First-principles data

## Al₅InBa₅ in P6̄m2, No. 187
mBEEF results
DOS within ~0.4 eV of EF: 0.621 states/eV per atom

## In3Ga2P5 in C2
r2SCAN results
a-axis length: 12.74 Å
lattice parameter b: 5.724 Å
cell parameter along the c axis: 9.015 Å
theoretical density: 4.539 g/cm³
average nearest-neighbor distance ⟨dNN⟩: 2.422 Å
β angle of the conventional unit cell: 134.7 deg

## H₆CoN₂Cl₂ in Imma, No. 74, neutral N_Cl, vs. pure elements, 44 atoms/cell
HSE06 results
remark: doubtful: it includes the strain energy of another functional's geometry
formation energy E_f: 4.54 eV

## LiNbO3-type ZnGeO3 in R3c, Fe substituting for Ge, 1 in 8
r2SCAN+rVV10 results
substitutional energy: 1.79 eV

## IrLa₂Ge₃ in P6/mmm, No. 191, Ru_Ir, substituted fraction x = 1/4
PET-MAD-S 1.6 (machine-learned potential) results
substitutional energy: 0.91 eV

## PtZn3, (100) film, about 8 Å thick, with Pd for the outermost Pt
PBEsol results
average nearest-neighbor distance ⟨dNN⟩: 2.610 Å
distance between the outermost atomic planes: 5.648 Å
distance from a substituent to the closest unsubstituted atom of the slab: 2.546 Å

## GaAl₄N₃As₂ in P1, No. 1
PET-OMat-S+D3(BJ) (machine-learned potential) results
enthalpy of formation: -0.72 eV atom⁻¹

## CuAuSi in F4̄3m, No. 216, Pt_Cu, substituted fraction x = 1/8
r2SCAN results
a-axis length: 5.759 Å
average distance from the dopant site to its 4 nearest neighbors: 2.471 Å
volumetric strain based on volume per atom: 0.678 %

## Ba₃SiI₂ in Fddd, No. 70, (010) surface, 6.9-Å-thick slab
HSE06 results
valence band maximum below the vacuum level: 2.75 eV

## Pt₂YBa in P4/mmm, No. 123, (110) surface, 5.0-Å-thick slab
MS-PBEl results
remark: doubtful
DOS within ~0.2 eV of EF: 0.493 states/eV per atom

## CdAg₂SiS₃Se in Cm, No. 8
HSE06 results
theoretical band gap: 1.85 eV

## B-Ta2O5 in C2/c, Mo substituting for Ta, 25% Mo
HSE06 results
remark: doubtful
theoretical widest gap in the density of states around EF: 1.855 eV
experiment: undoped Ta2O5 (phase not stated): band gap = 4.0 eV (approximate)

## NiTaSi in R3̄m, No. 166, (101̄1) surface, 9.9-Å-thick slab
MS-PBEl results
DOS within ~0.2 eV of EF: 0.686 states/eV per atom

## Ga₆P₃As₂Sb in Pm, No. 6, neutral V_As (site 2 of 2), 24-atom host supercell
TASK results
theoretical energy gap between occupied and unoccupied states: 0.000 eV

## InFeTi₂, (110) surface slab, approximately 8 Å thick, indexed in the ordered unit cell, with Cd on the outermost In sites
SCAN+rVV10 results
DOS within ~0.2 eV of EF: 0.797 states/eV per atom

## Ir₂CoCr₉ in Immm, No. 71
r2SCAN results
remark: doubtful: it relaxed to a cell whose proportions differ from the given one's by over 8%
DOS within ~0.4 eV of EF: 0.790 states/eV per atom
spin polarization around the Fermi energy: 49.26 %
maximum site-projected spin moment: 2.891 Bohr magnetons
ΔE_mix vs. Immm Cr₃Ir and Immm Cr₃Co: -136.9 meV/atom